Simulation summary

Sr2Ca2P2S in I4/mmm by GLLB-SC -> harmonic mean of the directional hole effective masses 0.638 m_0
Pd2InAl in Fm-3m by DFT (PBEsol) -> volume 15.7 A^3/atom
Mo2WB2 in P4/mbm by PBEsol+SOC -> D(E) averaged from about 0.2 eV below to about 0.2 eV above EF 0.483 states/eV per atom
Zr6ZnAg in Pm-3 by DFT (PBEsol) -> softest optical mode frequency at q = 0 (negative if unstable) 99.88 cm-1, λe-ph 0.921, mean free path le of conduction electrons at room temperature 2.275 nm
HgCdS2 in P3m1 by hybrid DFT (HSE06) -> calculated bandgap 1.23 eV
BeCu2SnTe4 in I-4, uniaxially strained by -2.4% along [100], zero transverse strain by DFT (PBEsol) -> ΔE vs. the undeformed cell 3.827 meV/atom, uniaxial stress (tension positive) -1.960 GPa
InGa6P7 in R3m by DFT (r2SCAN) -> enthalpy of formation -0.48 eV/atom
KGeO6I in P312, +2.4% uniaxial strain along [1-100], other dimensions held by OFR2 -> ΔE vs. the undeformed cell 4.347 meV/atom, uniaxial stress (tension positive) 4.388 GPa
KBiSe2 in R3m by DFT (PBEsol) -> Debye temperature from elastic wave velocities 194.8 K
Al3Ga2N4As in R3m by DFT (r2SCAN) -> mass per unit volume 4.374 g/cm³, average nearest-neighbor distance 1.962 Å, unit-cell parameter a 3.076 Å, c-axis lattice parameter 48.85 Å, mean radius of the first coordination shell around the aluminum site 1.886 Å
CaCdZn2S4 in Amm2 by DFT (r2SCAN) -> distance from zinc to the furthest atom in its first coordination sphere 2.408 Å
VMoC2 in R3m, on the lattice of TiMoC2 by DFT (r2SCAN) -> ρλ figure of merit for basal-plane transport 13.14 10⁻¹⁶ Ω m², ρλ along the c-axis 7.653 10⁻¹⁶ Ω m²
HfRu2Ge in P4/mmm by WC+SOC -> calculated bandgap 0.00 eV
Sn2PbGeSe2Te2 in Pm, +1.6% equibiaxial strain in (001), other strain components zero by DFT (LDA) -> calculated Eg^dir 0.354 eV
Mn2CdZnO4 in I-42m by DFT (r2SCAN) (remark: not the ground state) -> volume 13.6 A^3/atom
Cd2Zn3S2Se3 in Imm2, -2.25% uniaxial strain along [010] by Stillinger-Weber (force field) -> volume 23.2 A^3/atom